Relaxed structures from a DFT study of an ordered monolayer of C6H6O (R-OH → RO* + H*, R = phenyl, H* on a surface anion) on bare monoclinic ZrO2(-111)

They can include metastable forms, forms that only their symmetry keeps from distorting, and reference structures, such as a clean host or a free molecule. Many lattices were held, and may come from another functional. Learned potentials proposed many of the starting structures, and made any amorphous part.

A slab (12 C, 12 H, 26 O and 12 Zr atoms), relaxed in rev-vdW-DF2 with the first 12 atoms held:
62
Lattice="6.3199 3.705 0 -5.6504 3.705 0 0 0 36" pbc="T T F"
O -3.968 3.232 1
O 5.032 4.147 1.446
O -1.214 4.237 1.537
Zr -2.443 2.347 1.899
O 2.582 4.364 1.926
O 1.8 2.027 2.142
Zr 3.832 2.599 2.155
Zr 0.589 0.353 2.428
Zr 0.657 3.833 2.431
O 0.226 5.848 2.948
O -0.562 2.257 3.149
O -3.377 3.098 3.498
O 3.756 2.935 4.138
O 1.038 3.893 4.527
O 0.256 0.322 4.749
Zr -0.097 5.769 5.047
O -1.385 4.165 5.306
Zr -0.271 2.3 5.368
Zr -3.363 3.554 5.522
O -2.236 1.724 5.563
Zr 2.791 3.87 5.759
O 1.822 1.859 6.132
O 1.64 5.7 6.29
O 4.572 2.997 6.604
O -0.283 2.621 7.442
O -3.028 3.544 7.788
O 2.51 3.799 7.864
Zr 1.481 1.741 8.268
Zr 4.546 3.227 8.57
O 0.019 5.161 8.648
Zr 1.987 5.721 8.589
O 0.231 0.143 8.666
Zr -1.271 3.633 9.108
O -2.372 5.514 9.321
O -2.188 1.504 9.392
O 0.577 2.729 9.89
H -2.39 1.585 10.355
O 1.932 5.589 10.618
H 0.904 3.031 10.757
O -1.763 3.528 11.043
H 5.737 3.748 11.003
C 1.129 5.693 11.697
C 0.136 6.686 11.785
H 1.957 1.4 11.851
C -2.23 3.595 12.302
C -3.268 4.478 12.639
H 2.101 4.055 12.711
C 1.315 4.814 12.776
C 4.999 3.078 12.934
H -0.861 2.1 13.023
H 4.237 3.856 12.999
C -1.683 2.767 13.294
C -3.746 4.525 13.947
C 0.547 4.948 13.932
C -0.442 5.929 14.017
H 1.09 1.505 14.199
C -2.174 2.814 14.598
H 0.722 4.273 14.773
C -3.205 3.695 14.934
H -1.06 6.014 14.913
H -1.745 2.155 15.359
H -3.596 3.726 15.953

A slab (12 C, 12 H, 26 O and 12 Zr atoms), relaxed in rev-vdW-DF2 with the first 12 atoms held:
62
Lattice="6.3199 3.705 0 -5.6504 3.705 0 0 0 36" pbc="T T F"
O -3.968 3.232 1
O 5.032 4.147 1.446
O -1.214 4.237 1.537
Zr -2.443 2.347 1.899
O 2.582 4.364 1.926
O 1.8 2.027 2.142
Zr 3.832 2.599 2.155
Zr 0.589 0.353 2.428
Zr 0.657 3.833 2.431
O 0.226 5.848 2.948
O -0.562 2.257 3.149
O -3.377 3.098 3.498
O 3.748 2.918 4.141
O 1.034 3.886 4.528
O 0.26 0.319 4.743
Zr -0.098 5.764 5.048
O -1.377 4.162 5.349
Zr -0.272 2.288 5.363
O -2.243 1.723 5.532
Zr -3.366 3.545 5.524
Zr 2.786 3.872 5.763
O 1.824 1.851 6.148
O 1.642 5.699 6.288
O 4.592 3.042 6.59
O -0.312 2.529 7.444
O -3.052 3.517 7.803
O 2.506 3.787 7.867
Zr 1.469 1.718 8.284
O 0.002 5.131 8.545
Zr 4.557 3.225 8.553
Zr 1.982 5.69 8.645
O -5.408 3.818 8.794
Zr -1.273 3.626 9.068
O -2.351 5.51 9.316
O -2.192 1.475 9.402
O 0.589 2.753 9.891
H -2.2 1.652 10.377
H 1.086 3.35 10.49
O 1.786 5.371 10.621
O -1.853 3.431 11.002
H 0.568 0.411 11.486
H 3.474 2.234 11.812
C 1.379 5.695 11.877
C 1.127 7.03 12.233
C -2.021 3.838 12.282
H 1.455 3.642 12.56
C -2.197 5.192 12.609
C 1.267 4.683 12.842
H -1.926 1.821 13.032
C -2.041 2.874 13.302
C -5.503 3.633 13.558
H 0.009 0.974 13.844
C -2.392 5.563 13.939
H 3.138 2.916 14.187
C 0.944 5.005 14.158
C 0.728 6.334 14.524
C -2.237 3.257 14.626
H 0.855 4.206 14.898
C -2.415 4.603 14.954
H -2.265 2.491 15.407
H 0.492 6.588 15.56
H -2.568 4.903 15.993

A slab (12 C, 12 H, 26 O and 12 Zr atoms), relaxed in rev-vdW-DF2 with the first 12 atoms held:
62
Lattice="6.3199 3.705 0 -5.6504 3.705 0 0 0 36" pbc="T T F"
O -3.968 3.232 1
O 5.032 4.147 1.446
O -1.214 4.237 1.537
Zr -2.443 2.347 1.899
O 2.582 4.364 1.926
O 1.8 2.027 2.142
Zr 3.832 2.599 2.155
Zr 0.589 0.353 2.428
Zr 0.657 3.833 2.431
O 0.226 5.848 2.948
O -0.562 2.257 3.149
O -3.377 3.098 3.498
O 3.756 2.935 4.141
O 1.036 3.904 4.526
O 0.244 0.303 4.736
Zr -0.107 5.771 5.065
Zr -0.271 2.286 5.323
O -1.383 4.156 5.306
Zr -3.365 3.552 5.52
O -2.237 1.724 5.573
Zr 2.784 3.862 5.773
O 1.804 1.85 6.082
O 1.65 5.707 6.32
O 4.549 2.99 6.627
O -0.256 2.573 7.407
O -3.024 3.689 7.81
O 2.405 3.704 7.856
Zr 1.462 1.745 8.252
Zr 4.551 3.299 8.605
Zr 1.996 5.676 8.623
O -5.417 3.817 8.673
O -0.074 5.111 8.719
Zr -1.27 3.434 9.037
O -2.225 1.528 9.092
O 3.131 2.079 9.621
O 0.455 2.556 9.966
H -2.374 5.174 10.42
H 0.92 3.087 10.644
O 1.87 5.472 10.604
O -2.011 3.734 10.935
H 5.616 3.532 11.172
C 1.106 5.474 11.707
C 0.089 6.426 11.902
C -2.333 3.44 12.22
H 1.746 1.217 12.287
H -0.858 1.884 12.417
H 2.166 3.802 12.558
C 1.352 4.518 12.709
C -1.646 2.446 12.924
C -3.349 4.17 12.857
C -0.66 6.411 13.078
H 4.208 3.453 13.221
C 0.615 4.535 13.892
C -0.394 5.479 14.084
C -3.652 3.925 14.194
C -1.953 2.214 14.266
H 1.198 0.788 14.677
H 0.832 3.798 14.67
H -1.405 1.443 14.816
C -2.948 2.952 14.91
H -0.988 5.474 14.999
H -3.188 2.759 15.958

A slab (6 C, 6 H, 25 O and 12 Zr atoms), relaxed in rev-vdW-DF2 with the first 12 atoms held:
49
Lattice="6.3199 3.705 0 -5.6504 3.705 0 0 0 36" pbc="T T F"
O -3.968 3.232 1
O 5.032 4.147 1.446
O -1.214 4.237 1.537
Zr -2.443 2.347 1.899
O 2.582 4.364 1.926
O 1.8 2.027 2.142
Zr 3.832 2.599 2.155
Zr 0.589 0.353 2.428
Zr 0.657 3.833 2.431
O 0.226 5.848 2.948
O -0.562 2.257 3.149
O -3.377 3.098 3.498
O 3.764 2.969 4.149
O 1.046 3.905 4.522
O 0.248 0.31 4.747
Zr -0.113 5.775 5.083
O -1.4 4.169 5.245
Zr -0.266 2.301 5.299
Zr -3.371 3.555 5.511
O -2.219 1.725 5.594
Zr 2.802 3.863 5.8
O 1.809 1.873 6.101
O 1.651 5.679 6.312
O 4.538 2.957 6.682
O -0.219 2.768 7.347
O -3.031 3.623 7.682
O 2.466 3.754 7.952
Zr 1.527 1.755 8.247
O 0.23 0.194 8.53
Zr 2.047 5.759 8.603
Zr 4.531 3.304 8.701
O 0.059 5.175 8.74
Zr -1.246 3.573 8.87
O -2.215 1.655 9.203
O -2.368 5.4 9.383
O 0.428 2.635 9.931
H 0.959 3.202 10.523
O 1.813 5.85 10.68
H -0.32 0.674 10.861
C 5.567 3.49 11.329
C 0.672 5.996 11.372
H 3.766 4.516 11.925
C 4.331 3.581 11.99
C 0.171 4.932 12.153
H 0.782 4.032 12.278
C 3.823 2.495 12.703
C -1.062 5.033 12.797
H 2.856 2.56 13.205
H -1.428 4.186 13.384

A slab (6 C, 6 H, 25 O and 12 Zr atoms), relaxed in rev-vdW-DF2 with the first 12 atoms held:
49
Lattice="6.3199 3.705 0 -5.6504 3.705 0 0 0 36" pbc="T T F"
O -3.968 3.232 1
O 5.032 4.147 1.446
O -1.214 4.237 1.537
Zr -2.443 2.347 1.899
O 2.582 4.364 1.926
O 1.8 2.027 2.142
Zr 3.832 2.599 2.155
Zr 0.589 0.353 2.428
Zr 0.657 3.833 2.431
O 0.226 5.848 2.948
O -0.562 2.257 3.149
O -3.377 3.098 3.498
O 3.768 2.978 4.144
O 1.049 3.911 4.519
O 0.245 0.315 4.749
Zr -0.103 5.773 5.062
O -1.402 4.168 5.21
Zr -0.271 2.31 5.315
Zr -3.369 3.569 5.517
O -2.211 1.725 5.627
Zr 2.789 3.867 5.79
O 1.798 1.88 6.1
O 1.653 5.691 6.305
O 4.524 2.91 6.659
O -0.185 2.871 7.361
O -3.003 3.653 7.688
O 2.461 3.767 7.925
Zr 1.539 1.778 8.268
O 0.228 0.2 8.452
Zr 4.558 3.304 8.623
Zr 2.075 5.784 8.594
Zr -1.228 3.583 8.922
O 0.116 5.202 8.92
O -2.163 1.607 9.089
O -2.337 5.444 9.371
O 0.445 2.616 9.942
O -4.09 2.723 10.581
H 0.271 2.038 10.713
C -3.123 2.421 11.46
H 2.619 4.051 11.638
H -2.363 4.444 11.561
C -2.195 3.406 11.865
C 3.355 4.805 11.937
C -1.105 3.056 12.675
C 4.451 4.472 12.726
H -0.387 3.828 12.968
C -0.917 1.737 13.086
H 4.578 3.439 13.064
H -0.06 1.464 13.704
